We ran DFT-PBEsol on the band of the rock of CH3 bonded to N (the 2nd highest in wavenumber of 3 such; 3 modes per cell) at the reacting site after the step La-O-H* + Hf(NMe2)4 → La-O-Hf(NMe2)3* + HNMe2 (earlier: LaCp3 binds at O-H and loses Cp as CpH, then H2O replaces the grafted group's Cp with OH, releasing CpH (twice)) on (101)-oriented alpha-cristobalite SiO₂ with 4.9 Q3 Si-OH surface sites per nm² (computational cell 1.6 nm² in area) (remark: not checked against measurements; another conformer than in r2SCAN+rVV10; other bonds also changed, which the equation doesn't show; the product may have lower forms; rough, from few k-points) and found that its IIR per cell (in-plane, x + y) is 8.7 km/mol.